harmonic transition-state theory on RPBE//rev-vdW-DF2 gives the reaction Ru(cymene)(chd)* → Ru(chd)* + cymene* on Ru(0001) precovered with 10.1 H per nm² (1.59 nm² cell, chd: 1,3-cyclohexadiene, cymene: p-cymene) (remark: the search may have missed a lower arrangement of the layer; the path may rise further; any barrier to entering the layer is left out; only an estimate, as no saddle converged; may be too fast, as any rise to the separated fragments isn't counted) a decadic logarithm of the reactive sticking coefficient at 300 °C in the absence of blocking by the layer of -26.8.
harmonic transition-state theory on optB88-vdW//rev-vdW-DF2 predicts that CO2* → CO* + O* on Rh(211) precovered with 15.0 O/nm² (1.07 nm² surface supercell) (remark: the same calculation in rev-vdW-DF2 missed its lab check on clean surfaces' barriers; the barrier may be too high, as the path starts above the reactants' lowest state; the layer rearranges into a higher form than its reference, and a lower one may exist; the search may have missed a lower arrangement of the layer) has a decadic logarithm of the reactive sticking coefficient at 300 °C in the absence of blocking by the layer of -24.0.
harmonic transition-state theory on r²SCAN+rVV10//rev-vdW-DF2 predicts that the reaction Mo((CH3)3CN)2(N(CH3)2)2* → Mo((CH3)3CN)2(N(CH3)2)* + N(CH3)2* on Mo(110) precovered with 3.4 C2H5 per nm² (1.75 nm² surface supercell) (remark: the same calculation in rev-vdW-DF2 missed its lab check on clean surfaces' barriers; the barrier may be too high, as the path starts above the reactants' lowest state; may be too fast, as any rise to the separated fragments isn't counted) has a decadic logarithm of the reactive sticking coefficient at 300 °C in the absence of blocking by the layer of 0.0.
harmonic transition-state theory on r²SCAN+rVV10//rev-vdW-DF2 predicts that the reaction C2H4* → CH2CH* + H* on Ir(111) precovered with 3.9 C per nm² (1.03 nm² cell) (remark: the same calculation in rev-vdW-DF2 missed its lab check on clean surfaces' barriers; the search may have missed a lower arrangement of the layer; any barrier to entering the layer is left out) has a decadic logarithm of the reactive sticking coefficient at 300 °C in the absence of blocking by the layer of 0.0.
harmonic transition-state theory on rev-vdW-DF2 predicts that MoOCl4(ads) → MoOCl3(ads) + Cl(ads) on tetragonal MoSi2(112) (Si termination, Si precoverage 16.9 nm⁻²) (1.24 nm² surface supercell) (remark: this method missed its lab check on clean surfaces' barriers; the layer has a lower arrangement that the search missed; the saddle has no imaginary mode on a rigid slab; the surface itself rearranges; counts from the reactant's rearranged layer; the saddle is mainly another motion than the bond's breaking; may be too fast, as any rise to the separated fragments isn't counted) has a log10 of the reactive sticking coefficient at 300 °C of 0.0.
harmonic transition-state theory on rev-vdW-DF2 predicts that the reaction Cu(dmap)2* → Cu(CH3N(CH3)CH2CH(CH2)O)(dmap)* + H* on Al-terminated θ-CuAl2(001) precovered with 1.6 dmap per nm² (1.83 nm² cell, dmap: 1-dimethylamino-2-propoxide) (remark: this method missed its lab check on clean surfaces' barriers; the surface itself rearranges; the layer rearranges into a higher form than its reference, and a lower one may exist; a lower path, on which other bonds change too, may exist; may be too fast, as any rise to the separated fragments isn't counted) has a decadic logarithm of the reactive sticking coefficient at 300 °C in the absence of blocking by the layer of 0.0.